Formula & Space group & Method & Lowest optical phonon at the zone centre (negative if imaginary) [cm⁻¹] \\
\hline
ZrMnNi2 & No. 38 & PET-OMat-S (machine-learned potential) & 120.0 \\